DFT results

When an O atom (of a hydroxyl; neighbours Zn at 1.96 Å (which has 4 O), Zn at 2.14 Å (5 O), Ga at 2.30 Å (6 O); H at 0.983 Å; 0.98 Å from the defect) at interstitial H (charge +1; as a hydroxyl; nearest metals Ga at 2.5 Å, Zn at 2.5 Å, Zn at 2.7 Å, Ga at 2.8 Å and Ga at 3.0 Å) in a-InGaZnO4 (1 eV broadening, energy scale calibrated to ZnO's measured peak) is calculated with LAK with a full core hole on r²SCAN geometries (remark: not checked against measurements; a learned potential made the glass; includes a lasting rearrangement of the glass), the O K-edge absorption cross section at the 1st of 2 peaks is 0.98 Mb and the O K-edge absorption cross section at the 2nd of 2 peaks is 1.24 Mb.